DFT results

Hf2TiMoN2 in Amm2, S substituting for N (next to 4 Hf, 1 Mo and 1 Ti), 1 in 8 | DFT-r2SCAN | electronic DOS in a window of about ±0.4 eV centered on the Fermi energy: 0.550 states/eV per atom
tetragonal CN3Nb2Ti2 in P4mm, O substituting for N (site 3 of 3), 1 of 12 replaced | DFT-r2SCAN | electronic DOS in a window of about ±0.4 eV centered on the Fermi energy: 0.446 states/eV per atom
TiNb2Al2 in P4/mbm, neutral Ti vacancy, 30-atom cell | HLE17 | electronic DOS in a window of about ±0.4 eV centered on the Fermi energy: 0.871 states/eV per atom
W3VS4Te4 in P3m1, As substituting for Te (site 2 of 4), 1 in 16 | DFT (LDA) | electronic DOS in a window of about ±0.4 eV centered on the Fermi energy: 0.282 states/eV per atom | electron spin polarization in an energy window around E_F: -6.76 % | total spin moment m_s of the cell: 3.389 μB | highest spin moment of any atom: 0.679 μB